DFT results

| formula | symmetry | system | functional | remark | ⁶³Cu anisotropic hyperfine constant b (A∥ = a + 2b) [MHz] |
|---|---|---|---|---|---|
| α-Al2O3 | R-3c | N on O's site next to interstitial Cu, charge +2, spin 1, about C1 symmetry, nucleus: Cu with 5 O at 1.93 to 2.01 Å, 1 N at 1.94 Å and 2 Al at 2.26 to 2.28 Å, part of the defect and with the most spin | DFT-HSE06 | transition-metal guests' couplings missed their lab check; the orbital term is left out, and may be large | -50.1 |
| m-hafnium dioxide | - | complex formed by a Sc-on-Hf substitution and the Cu interstitial, charge +1, spin 1/2, about C1 symmetry, nucleus: Cu with 4 O at 1.90 to 1.93 Å, 1 Sc at 2.51 Å and 1 Hf at 2.59 Å, part of the defect and with the most spin | PBEsol on HSE06 geometries | transition-metal guests' couplings missed their lab check; the orbital term is left out, and may be large | -206 |
| boron nitride | F-43m | Cu-on-B substitution, charge +1, spin 3/2, about Td symmetry, nucleus: Cu with 4 N at 1.80 Å, part of the defect and with the most spin | DD-PBE0 on HSE06 geometries | transition-metal guests' couplings missed their lab check; the orbital term is left out, and may be large | 0.00 |